At the MACE-MPA-0 (machine-learned potential) level, BaAg2MoS4 [I222] (remark: not the ground state; doubtful: it relaxed to a cell whose proportions differ from the given one's by over 8%) shows a frequency of the lowest Γ-point optical mode (negative values denote imaginary frequencies) of -44.75 cm⁻¹.
At the PBEsol level, TiIrHgAl [F-43m] shows a frequency of the lowest Γ-point optical mode (negative values denote imaginary frequencies) of 59.96 cm⁻¹.